DFT results

| crystal | space group | case | method | lowest optical-branch frequency at the BZ center (negative for an imaginary mode) [1/cm] |
|---|---|---|---|---|
| indium gallium telluride InGaTe3 | Cmc2_1, no. 36 | +3% strain applied along the [100] axis | r2SCAN+D3(BJ) | 24.64 |